NbGaF6 (space group Fm-3m, #225) by N12 (remark: doubtful) => average electron effective mass 8.70 m₀
Al4In3P3As4 (space group R3m, #160) by r2SCAN (remark: doubtful) => average electron effective mass 0.36 m₀
Sb3GaSe4Te2 (space group Cm) by HLE17 => average electron effective mass 0.40 m₀
Al6P2As3Sb (space group P3m1, #156) by PBEsol (remark: doubtful) => average electron effective mass 0.39 m₀